Calculated properties

According to HSE06 hybrid DFT, hexagonal BiSbSi3S9 in No. 173 has a cell volume per atom of 27.2 Å3/atom.
According to SevenNet-0 (machine-learned potential), orthorhombic Au5CaGe2 in No. 71 has a cell volume per atom of 20.5 Å3/atom.
At the SevenNet-l3i5 (machine-learned potential) level, Ag2CdSnTe4 in Fmm2 shows a cell volume per atom of 35.0 Å3/atom.
According to PET-OMat-S (machine-learned potential), orthorhombic Al2In3Sb5 in No. 44 has a cell volume per atom of 33.8 Å3/atom.
At the r2SCAN meta-GGA level, tetragonal PdMn2Hf3 in No. 123 shows a cell volume per atom of 16.3 Å3/atom.
According to PET-OMat-S (machine-learned potential), trigonal Ga2BP3 in No. 156 has a cell volume per atom of 17.7 Å3/atom.
At the vdW-DF2 level, Cr2Ga2Se3S3 in Cm shows a cell volume per atom of 23.2 Å3/atom.
At the DFT (PBEsol) level, tetragonal Cd2Hg in No. 139 shows a cell volume per atom of 21.8 Å3/atom.